1. GeS2 (#72), gallium dopant on a germanium site: the study of a defect (r²SCAN+rVV10, against HSE06's band edges, with one trapped carrier's self-interaction removed) defect's formation energy in mid-gap, under the growth that favours it 0.89 eV
2. CaBe2As2 (#139), (103) face: r²SCAN+rVV10 ionization potential 4.23 eV